Computed values

crystal; space group; method; result; expt.
Bi₂CdTe₄; R-3m, no. 166; r²SCAN; ε∞ 20.15; -
Ba₂CeTiO₆; C2/m, no. 12; r²SCAN; "ε∞ 5.37; wavenumber of the softest optical phonon 16 cm^-1; highest Γ-point phonon frequency including LO–TO splitting 754 cm^-1; largest principal refractive index 2.32; largest principal value of Z*(Ti) 6.87 e"; -
Cd₃Si₆P₈; P4₃32, no. 212; r²SCAN; ε∞ 9.73; -
Rb₄Ta₃SbO₁₂; C2, no. 5; r²SCAN; "ε∞ 3.34; minimum optical phonon frequency at q = 0 46 cm^-1; highest Γ-point phonon frequency including LO–TO splitting 883 cm^-1; mean polar phonon frequency 113 cm^-1"; -
dicalcium germanide (Ca₂Ge); Pnma, no. 62; r²SCAN; "ε∞ 12.82; minimum optical phonon frequency at q = 0 74 cm^-1; highest Γ-point phonon frequency including LO–TO splitting 231 cm^-1"; -
AgPbMgF₅; Pm, no. 6; r²SCAN; "ε∞ 2.94; minimum optical phonon frequency at q = 0 48 cm^-1; highest Γ-point phonon frequency including LO–TO splitting 535 cm^-1; reciprocal effective permittivity for polarons (1/ε∞ − 1/ε0) 0.261"; -
LiSiBO₄; I-4, no. 82; HSE; "ε∞ 2.56; minimum optical phonon frequency at q = 0 272 cm^-1; highest Γ-point phonon frequency including LO–TO splitting 1198 cm^-1"; -
rubidium metasilicate (Rb₂SiO₃); Cmcm, no. 63; r²SCAN; "ε∞ 2.48; wavenumber of the softest optical phonon 70 cm^-1; highest Γ-point phonon frequency including LO–TO splitting 1081 cm^-1; wavenumber span over which the real part of the dielectric function ε1 is negative, within 770 to 1250 cm⁻¹ 0 cm^-1"; -
Mo₃Te₂O₁₅; Cc, no. 9; r²SCAN; "ε∞ 5.51; wavenumber of the softest optical phonon 80 cm^-1; largest principal value of Z*(Mo) 8.62 e; largest principal refractive index 2.43"; -
potassium pentafluoroaluminate (K₂AlF₅); P4/mmm, no. 123; r²SCAN; "ε∞ 1.81; minimum optical phonon frequency at q = 0 99 cm^-1; highest Γ-point phonon frequency including LO–TO splitting 702 cm^-1; summed width of the hyperbolic frequency windows 261 cm^-1; lowest polar phonon frequency 99 cm^-1"; -
TaWO₅I; Cm, no. 8; r²SCAN; ε∞ 5.63; -
CsGaO2; Ima2; r²SCAN; "ε∞ 3.31; minimum optical phonon frequency at q = 0 -56 cm^-1; highest Γ-point phonon frequency including LO–TO splitting 832 cm^-1"; -
SrSbO₂Br; Cmcm, no. 63; HSE; "ε∞ 3.91; minimum optical phonon frequency at q = 0 73 cm^-1; highest Γ-point phonon frequency including LO–TO splitting 635 cm^-1"; -
Ba₂LaAsO₆; Fm-3m, no. 225; r²SCAN; "ε∞ 4.20; minimum optical phonon frequency at q = 0 68 cm^-1; highest Γ-point phonon frequency including LO–TO splitting 737 cm^-1; mean polar phonon frequency 149 cm^-1"; -
Hg(SCN)Cl; Pnma; r²SCAN; ε∞ 3.80; -
rock-salt AgBr; Fm-3m; r²SCAN; ε∞ 5.32; electronic permittivity = 4.6
Rb2ZrF6; P-3m1; r²SCAN; "ε∞ 2.16; wavenumber of the softest optical phonon 42 cm^-1; highest Γ-point phonon frequency including LO–TO splitting 582 cm^-1; largest principal refractive index 1.47; largest principal value of Z*(Zr) 4.43 e"; -
CsSb(OH)₄; C2, no. 5; HSE; "ε∞ 2.75; minimum optical phonon frequency at q = 0 42 cm^-1; highest Γ-point phonon frequency including LO–TO splitting 3730 cm^-1"; -
tetragonal barium peroxide; -; r²SCAN; ε∞ 3.38; -
Ca₂SnGeTe₄; Cm, no. 8; r²SCAN; "ε∞ 14.03; minimum optical phonon frequency at q = 0 34 cm^-1; highest Γ-point phonon frequency including LO–TO splitting 187 cm^-1"; -
ZrSnTe₄; Cmc2₁, no. 36; r²SCAN; ε∞ 12.71; -
hexagonal perovskite Ba₅Nb₄O₁₅; -; r²SCAN; "ε∞ 4.64; minimum optical phonon frequency at q = 0 66 cm^-1; highest Γ-point phonon frequency including LO–TO splitting 855 cm^-1; mean polar phonon frequency 92 cm^-1"; -
calcium pyrophosphate (Ca₂P₂O₇); C2/m, no. 12; HSE; "ε∞ 2.55; minimum optical phonon frequency at q = 0 97 cm^-1; highest Γ-point phonon frequency including LO–TO splitting 1232 cm^-1"; -
SrAg₂Br₄; I4/mmm, no. 139; r²SCAN; "ε∞ 4.07; wavenumber of the softest optical phonon 30 cm^-1; highest Γ-point phonon frequency including LO–TO splitting 198 cm^-1; in-phase vibration frequency of Ag and its periodic replicas 50 cm^-1"; -